{"formula": "lanthanum tin sulfide La3SnS6", "sg": "Cmc2_1", "case": "(110) facet", "xc": "r²SCAN+rVV10", "surface energy γ [J m-2]": 0.68}
{"formula": "calcium nickel silicide Ca3Ni4Si4", "sg": "Immm", "case": "(101) facet, without spin polarization", "xc": "GGA-PBEsol", "surface energy γ [J m-2]": 1.24}
{"formula": "ordered V2In0.5Al0.5C(0001) surface", "sg": "P-6m2", "xc": "r²SCAN", "surface energy γ [J m-2]": 1.61}
{"formula": "yttrium iron antimonide Y6FeSb2", "sg": "P-62m", "case": "(11-20) facet", "xc": "r²SCAN+rVV10", "surface energy γ [J m-2]": 1.09}
{"formula": "Mg-Zr-Zn compound MgZr3Zn4", "sg": "I4/mmm", "case": "(101) facet", "xc": "r²SCAN", "surface energy γ [J m-2]": 1.69}
{"formula": "Ta-Mo compound TaMo3", "sg": "Pm-3n", "case": "(210) facet", "xc": "r²SCAN", "surface energy γ [J m-2]": 2.95}
{"formula": "lanthanum platinum zinc silicide La2Pt4ZnSi3", "sg": "P-4m2", "case": "(112) facet", "xc": "r²SCAN", "surface energy γ [J m-2]": 1.16}
{"formula": "Mg-Tl compound Mg2Tl", "sg": "P-62m", "case": "(10-11) facet", "xc": "r²SCAN", "surface energy γ [J m-2]": 0.58}